Computed values

r2SCAN+rVV10 predicts that Ti6GaSb in P-6m2 (at p = 7.5 GPa) has a density of states within about 0.2 eV of the Fermi level of 0.892 states/eV per atom.